Calculated properties

[r²SCAN] In1 La3 N2 in P63/mmc, in the unit cell of Y3InN2: calculated band gap E_g = 0.00 eV
[HISS] cubic KMnCl3, biaxial ε_∥ = -1%, (111) plane: calculated band gap E_g = 6.33 eV
[HSE03] TaNbSe in P4mm, P4mm order with 54% unlike pairs: calculated band gap E_g = 0.00 eV
[r²SCAN] Fe1 Ga3 Ge2 Sc3 in P-62m, biaxial ε_∥ = -1%, (10-10) plane: calculated band gap E_g = 0.00 eV